First-principles data

compound & symmetry & functional & result \\
\hline
VPdPt$_{2}$ & I4/mmm & r²SCAN & avg. spin mag. moment per V (own + induced) 1.13 μB \\
MnSeO$_{3}$ & Pnma & r2SCAN+U & avg. spin mag. moment per Mn (own + induced) 5 μB \\
cubic LaNiO$_{3}$ & - & r²SCAN & avg. spin mag. moment per Ni (own + induced) 1 μB \\
MnFeSi$_{2}$ & P4/mmm & r²SCAN & avg. spin mag. moment per Mn (own + induced) 0.68 μB \\
Rb$_{3}$CaMn$_{2}$F$_{9}$ & P-3m1 & r2SCAN+U & avg. spin mag. moment per Mn (own + induced) 5 μB \\
Ra$_{2}$NiN$_{2}$ & I4/mmm & r²SCAN & avg. spin mag. moment per Ni (own + induced) 1.82 μB \\
MnZrCl$_{6}$ & R-3 & r2SCAN+U+rVV10 & avg. spin mag. moment per Mn (own + induced) 5 μB \\
IrF$_{4}$ & P2$_{1}$/c & r2SCAN+rVV10 & avg. spin mag. moment per Ir (own + induced) 1 μB \\
PbRhTeO$_{6}$ & P-31c & r²SCAN & avg. spin mag. moment per Rh (own + induced) 1 μB \\
ZrVCl6 & P-31c & r2SCAN+U+rVV10 & avg. spin mag. moment per V (own + induced) 3 μB \\
K$_{2}$BaMnV$_{2}$O$_{8}$ & P-3m1 & r2SCAN+U & avg. spin mag. moment per Mn (own + induced) 5 μB \\
ScIrO$_{4}$ & P2$_{1}$/c & r²SCAN & avg. spin mag. moment per Ir (own + induced) 1.66 μB \\